DFT results

PBEsol run on Ge in P42/mnm, neutral vacancy (site 1 of 2), periodic cell with 48 atoms (remark: doubtful) finished: net spin moment of the cell = 0.176 μB, largest spin moment on one atom = 0.010 μB
PBEsol+D3(BJ) run on AuSnSb2(110) surface in I-42d, 4.5 Å slab finished: work function = 4.68 eV
PBEsol run on Ba4Ta2O9 in P63/m, Sc substituting for Ta, 1 in 4 finished: calculated widest gap near the Fermi level = 3.986 eV, calculated gap between filled and empty levels = 0.000 eV
r2SCAN+rVV10 run on CaI2, Br incorporated on the I sublattice in a sheet, site fraction 1/24 finished: ionization potential = 7.11 eV
r2SCAN run on Zr2Ir(101) surface in I4/mcm, 4.3 Å slab finished: density of states within about 0.2 eV of the Fermi level = 1.157 states/eV per atom
r2SCAN run on Sc4PdGa3 in P4/mmm finished: calculated band gap = 0.00 eV
HSE06 run on B20 PtAl, Ga incorporated on the Pt sublattice, site fraction 1/16 finished: density of states within about 0.4 eV of the Fermi level = 0.157 states/eV per atom
HSE06 run on Ba4Zn2PNAs2 in Pm (remark: doubtful: it includes the strain energy of another functional's geometry) finished: energy of mixing from Ba2ZnNAs and Ba2ZnPAs in the P21/m structure = 16.96 meV/atom